Simulation summary

Si(100)(2×1)-Cl, one Cl atop each dimer atom, etch step (*Si)2(*SiCl)SiCl + Cl(g) → (*Si)(*SiCl)SiCl2 + *Si• (Cl• breaking the Si-Si back bond; biaxially strained by -2%), in-plane supercell area: 1.14 nm2 by r²SCAN+rVV10 (remark: its electronic state is in doubt) -> length of the newly formed Si-Cl bond in the product 2.09 Å
α-quartz SiO2(10-10) with 7.6 vicinal silanols per nm², etch step (*O)2SiF2 + HCl(g) → (*O)SiClF2 + *OH (HCl breaking the Si-O back bond; once the site has reacted with 1 HF), 1.31 nm² cell by r²SCAN+rVV10 -> length of the newly formed Si–Cl bond in the product 2.03 Å, length of the newly formed O–H bond in the product 0.98 Å
amorphous Si2N2O surface bearing 1.7 NH2 groups, 3.4 OH groups and 3.4 NH groups per square nanometer, etch step (*N)(*O)2Si(NH2) + HCl(g) → (*O)2SiCl(NH2) + *NH (HCl breaking the Si-N back bond), attack on the 1.72 Å bond of the Si with pre-reaction bonds to O (1.63, 1.64 Å) and N (1.71, 1.72 Å), in a cell of 1.18 nm² by r²SCAN+rVV10 (remark: its edge-sharing tetrahedra may be unusually reactive; one patch of a glass that a learned potential made; one site of one small amorphous model; the surface is metastable, as it has a lower form) -> length of the newly formed Si–Cl bond in the product 2.11 Å, length of the newly formed N–H bond in the product 1.01 Å